Calculated properties

Within HISS, the neutral point defect Cu(Sn) in a sheet of Cu2SnBr6 (36-atom cell) (remark: doubtful) is found to have a computed widest gap in the density of states around E_F of 0.855 eV.
The (101) surface of Y3CuZn2 in P4/mmm, #123 (13.2 Å film) was studied in DFT-PBEsol, where its electron work function equals 3.40 eV.
The (110) surface of SrScAgSSe2 in Cmcm, #63 (3.8 Å film) was studied in MS1 (remark: doubtful: it includes the strain energy of another functional's geometry), where its γ_surf equals 0.60 J m-2.
Within DFT-PBEsol, LaPt2Ni3 in P6/mmm, #191 is found to have a polycrystalline longitudinal sound velocity of 4.623 km/s, a transverse wave speed c_T in a polycrystalline solid of 2.381 km/s and a θ_D from the mean sound velocity of 316.6 K.
The (110) surface of TiTa2NbC4 in P4mm, #99 (4.4 Å film) was studied in DFT-PBEsol (remark: doubtful), where its electron work function equals 3.45 eV.
Within WC, a neutral Nb vacancy (site 1 of 2) in Nb3CN2 in Immm (30-atom cell, from the pure elements) (remark: doubtful: it includes the strain energy of another functional's geometry) is found to have an E_form of 1.95 eV.
Within DFT-PBEsol, a slab model of the (001) surface of LiCaAs (about 8 Å thick, with Cd for the outermost Ca) is found to have an electron affinity of 3.15 eV.
The neutral point defect C(i) in AgCu9 in Cmmm, #65 (50-atom cell, Cu-rich) was studied in DFT-r2SCAN, where its E_form equals 2.22 eV.
The (10-11) surface of GdGa2 in P6/mmm (10.8 Å film) was studied in DFT-PBEsol, where its total magnetic moment per atom equals 2.37 Bohr magnetons per atom.
The point defect Fe(Ir) (next to 10 Ir and 2 Mn) in MnIr8 in I4/mmm, #139 (1 in 24) was studied in DFT-HSE06 (remark: doubtful: it includes the strain energy of another functional's geometry), where its energy of substitution equals -0.05 eV.
Within r2SCAN+D4, the (11-20) surface of CaMg5P4 in P-3m1, #164 (8.4 Å film) is found to have an electron affinity of 2.80 eV.
The neutral point defect Pb(i) in MgPb3SnS5 in Cm, #8 (30-atom cell) was studied in SCAN0, where its computed widest gap in the density of states around E_F equals 1.403 eV and its computed occupied-unoccupied gap equals 1.403 eV.
Within DFT-HSE06, Mg2In3MnS8 in R-3m, #166 is found to have an average DOS within approximately ±0.4 eV of the Fermi level of 0.129 states/eV per atom, a spin polarization P close to the Fermi level of 99.77 % and a largest local spin magnetic moment μ_spin of 4.244 Bohr magnetons.
Within DFT-r2SCAN, a neutral N interstitial in MoCo3Si4 in R3 (32-atom cell) is found to have an average DOS within approximately ±0.4 eV of the Fermi level of 0.640 states/eV per atom.
CaMg2S3 in P-3m1 was studied in DFT-PBEsol, where its formation energy from the elements equals -1.72 eV/atom.
V3WCo4Ge4 in Pm, #6 was studied in r2SCAN+rVV10, where its average DOS within approximately ±0.4 eV of the Fermi level equals 0.759 states/eV per atom and its mixing energy relative to VCoGe and WCoGe in the Pnma structure equals -5.771 meV atom⁻¹.
The neutral point defect Va(Sb) (site 1 of 3) in InGa5As3Sb3 in Pmm2, #25 (24-atom cell) was studied in DFT-HSE06, where its computed occupied-unoccupied gap equals 0.000 eV.
Ca4PbTe5 in I4/mmm, #139 was studied in PET-MAD-S 1.6 (machine-learned potential), where its second-order elastic constant C44 equals 18.21 GPa, its Hill-averaged Poisson ratio equals 0.243, its polycrystalline longitudinal sound velocity equals 3.833 km/s, its transverse wave speed c_T in a polycrystalline solid equals 2.233 km/s and its θ_D from the mean sound velocity equals 229.8 K.
The point defect Si(Zn) in ZnGeO3 in Pnma, #62 (1 in 8) was studied in PBEsol+D3(BJ) (remark: doubtful: it includes the strain energy of another functional's geometry), where its energy of substitution equals 1.84 eV.
Within DFT-PBEsol, V substituting for Pt (site 1 of 2) in a sheet of TiSnPt2Se8 (1 in 6) is found to have a total spin moment per cell of 0.999 Bohr magnetons and a largest local spin magnetic moment μ_spin of 0.948 Bohr magnetons.
Al4HfZr2C6 in R-3m, #166 was studied in DFT-r2SCAN, where its average DOS within approximately ±0.4 eV of the Fermi level equals 0.145 states/eV per atom.
The (11-20) surface of MoAlN2 in P3m1, #156 (7.5 Å film) was studied in DFT-PBEsol, where its γ_surf equals 1.39 J m-2.
Within PBEsol+DMFT, Mg2Hf3TiO10 in Cm, #8 is found to have a highest long-lived on-site d-electron moment in the paramagnetic (PM) phase of 0.000 Bohr magnetons and a maximum instantaneous local moment of a d shell of 1.163 Bohr magnetons.
Within HSE06+D3(BJ), the point defect Ta(Nb) in NbWV2S8 in P3m1, #156 (1 in 4) is found to have a largest local spin magnetic moment μ_spin of 1.049 Bohr magnetons.